{"compound": "GeAsSe", "space_group": "C2/m, #12", "system": "O_Se, growth conditions most conducive to defect formation", "method": "r2SCAN+rVV10 with HSE06 band edges", "formation energy with Fermi level in mid gap [eV]": 0.90}